Computed values

rhombohedral ScTiN2 in R-3m, wavelength: 633, thickness: 10 by r²SCAN → polarization contrast in reflectance at 633 nm 7 points